TaNbN (P4/nmm) by DFT-PBE => N(E) within ~0.4 eV of EF 0.599 states/eV per atom
ZrTaNbVC4 (R3m, No. 160) by DFT-PBE => N(E) within ~0.4 eV of EF 0.375 states/eV per atom
InBi (P63/mmc), (11-20) surface, 4.3 Å film by DFT-r2SCAN (remark: doubtful) => N(E) within ~0.4 eV of EF 0.604 states/eV per atom
La6TiVO12 (P-62m, No. 189) by DFT-PBEsol => N(E) within ~0.4 eV of EF 0.522 states/eV per atom, spin polarization ratio near the Fermi energy 20.65 %, excess enthalpy over a mechanical mixture of P-62m La3TiO6 and P-62m La3VO6 -2.930 meV per atom
TaSnS4 (P-3m1, No. 164), neutral Sn-on-S antisite defect (next to 3 Ta), 24-atom cell by r2SCAN+D3(BJ) => N(E) within ~0.4 eV of EF 0.300 states/eV per atom
RuCo2AgAl4 (R-3m, No. 166), substitutional Ni on the Co site, 1 in 8 by DFT-PBEsol => N(E) within ~0.4 eV of EF 0.508 states/eV per atom, spin polarization ratio near the Fermi energy -7.72 %, total magnetic moment per cell 2.798 μ_B, highest spin magnetic moment among all atomic sites 0.436 μ_B
Mn2FeSSe2 (P3m1, No. 156) by WC => N(E) within ~0.4 eV of EF 0.742 states/eV per atom, spin polarization ratio near the Fermi energy -15.87 %, highest spin magnetic moment among all atomic sites 4.194 μ_B
TiIrO4 (Cmmm), neutral Ti vacancy, 24-atom cell by PW91 => N(E) within ~0.4 eV of EF 0.524 states/eV per atom
hcp ruthenium by DFT-r2SCAN => N(E) within ~0.4 eV of EF 0.755 states/eV per atom
ZrTiN2 (P-6m2, No. 187) by DFT-PBE => N(E) within ~0.4 eV of EF 0.292 states/eV per atom
η-MgZn2 (P6_3/mmc, No. 194) by TPSS (remark: doubtful) => N(E) within ~0.4 eV of EF 0.266 states/eV per atom
BiCl4 (Cmmm, No. 65) by DFT (LDA) (remark: doubtful: it relaxed to a cell whose proportions differ from the given one's by over 8%) => N(E) within ~0.4 eV of EF 0.277 states/eV per atom